Calculations on BaCaSn4 [F-43m, no. 216] with DFT-r2SCAN yield a ratio of absorption cross-section to particle volume for a small sphere suspended in water at wavelengths of 400 to 700 nm of 21 μm²/μm³ and a ratio of absorption cross-section to particle volume for a small sphere suspended in water at wavelengths of 700 to 1350 nm of 2.3 μm²/μm³.
With DFT-r2SCAN, we obtain for L12 trititanium aluminide a ratio of absorption cross-section to particle volume for a small sphere suspended in water at wavelengths of 400 to 700 nm of 14 μm²/μm³ and a ratio of absorption cross-section to particle volume for a small sphere suspended in water at wavelengths of 700 to 1350 nm of 4.7 μm²/μm³.
Calculations on L12 Pt3Ga [Pm-3m, no. 221] with DFT-r2SCAN yield a ratio of absorption cross-section to particle volume for a small sphere suspended in water at wavelengths of 400 to 700 nm of 8.8 μm²/μm³ and a ratio of absorption cross-section to particle volume for a small sphere suspended in water at wavelengths of 700 to 1350 nm of 2.8 μm²/μm³.
With DFT-r2SCAN, we obtain for Pd4Ag3Te [I4/mmm, no. 139] a ratio of absorption cross-section to particle volume for a small sphere suspended in water at wavelengths of 400 to 700 nm of 21 μm²/μm³ and a ratio of absorption cross-section to particle volume for a small sphere suspended in water at wavelengths of 700 to 1350 nm of 5.1 μm²/μm³.
Calculations on AuAlSn [C2/m, no. 12] with DFT-r2SCAN yield a ratio of absorption cross-section to particle volume for a small sphere suspended in water at wavelengths of 400 to 700 nm of 8.8 μm²/μm³ and a ratio of absorption cross-section to particle volume for a small sphere suspended in water at wavelengths of 700 to 1350 nm of 2.7 μm²/μm³.
With DFT-r2SCAN, we obtain for La2Pd2Si [C2/c, no. 15] a ratio of absorption cross-section to particle volume for a small sphere suspended in water at wavelengths of 400 to 700 nm of 17 μm²/μm³ and a ratio of absorption cross-section to particle volume for a small sphere suspended in water at wavelengths of 700 to 1350 nm of 4.6 μm²/μm³.
With DFT-r2SCAN, we obtain for Mg2RuAl [P4mm] a ratio of absorption cross-section to particle volume for a small sphere suspended in water at wavelengths of 400 to 700 nm of 16 μm²/μm³ and a ratio of absorption cross-section to particle volume for a small sphere suspended in water at wavelengths of 700 to 1350 nm of 5.4 μm²/μm³.
With DFT-r2SCAN, we obtain for Sr2NiZn2 [C2/m, no. 12] a ratio of absorption cross-section to particle volume for a small sphere suspended in water at wavelengths of 400 to 700 nm of 26 μm²/μm³ and a ratio of absorption cross-section to particle volume for a small sphere suspended in water at wavelengths of 700 to 1350 nm of 7.0 μm²/μm³.
Calculations on Y2MgIr [P4/mmm, no. 123] with DFT-r2SCAN yield a ratio of absorption cross-section to particle volume for a small sphere suspended in water at wavelengths of 400 to 700 nm of 21 μm²/μm³ and a ratio of absorption cross-section to particle volume for a small sphere suspended in water at wavelengths of 700 to 1350 nm of 9.0 μm²/μm³.
Calculations on Mg2Rh2Ge3 [C2/m, no. 12] with DFT-r2SCAN yield a ratio of absorption cross-section to particle volume for a small sphere suspended in water at wavelengths of 400 to 700 nm of 16 μm²/μm³ and a ratio of absorption cross-section to particle volume for a small sphere suspended in water at wavelengths of 700 to 1350 nm of 7.4 μm²/μm³.
With DFT-r2SCAN, we obtain for Ti3TaSn2C2 [P3m1, no. 156] a ratio of absorption cross-section to particle volume for a small sphere suspended in water at wavelengths of 400 to 700 nm of 13 μm²/μm³ and a ratio of absorption cross-section to particle volume for a small sphere suspended in water at wavelengths of 700 to 1350 nm of 6.6 μm²/μm³.
Calculations on LaMgPd [Pmma, no. 51] with DFT-r2SCAN yield a ratio of absorption cross-section to particle volume for a small sphere suspended in water at wavelengths of 400 to 700 nm of 25 μm²/μm³ and a ratio of absorption cross-section to particle volume for a small sphere suspended in water at wavelengths of 700 to 1350 nm of 5.8 μm²/μm³.
Calculations on CaCo2SiP [I4mm, no. 107] with DFT-r2SCAN yield a ratio of absorption cross-section to particle volume for a small sphere suspended in water at wavelengths of 400 to 700 nm of 17 μm²/μm³ and a ratio of absorption cross-section to particle volume for a small sphere suspended in water at wavelengths of 700 to 1350 nm of 8.3 μm²/μm³.
With DFT-r2SCAN, we obtain for Ba2IrPdAl4 [Amm2, no. 38] a ratio of absorption cross-section to particle volume for a small sphere suspended in water at wavelengths of 400 to 700 nm of 27 μm²/μm³ and a ratio of absorption cross-section to particle volume for a small sphere suspended in water at wavelengths of 700 to 1350 nm of 7.4 μm²/μm³.
Calculations on Y5ScCu6 [Immm, no. 71] with DFT-r2SCAN yield a ratio of absorption cross-section to particle volume for a small sphere suspended in water at wavelengths of 400 to 700 nm of 30 μm²/μm³ and a ratio of absorption cross-section to particle volume for a small sphere suspended in water at wavelengths of 700 to 1350 nm of 6.8 μm²/μm³.
With DFT-r2SCAN, we obtain for Y2Ir3AuGa4 [P-4m2, no. 115] a ratio of absorption cross-section to particle volume for a small sphere suspended in water at wavelengths of 400 to 700 nm of 19 μm²/μm³ and a ratio of absorption cross-section to particle volume for a small sphere suspended in water at wavelengths of 700 to 1350 nm of 5.4 μm²/μm³.